First-principles data

According to GGA-PBEsol, Cu4MoW3O14 in P1 has an incompressibility of 76 GPa.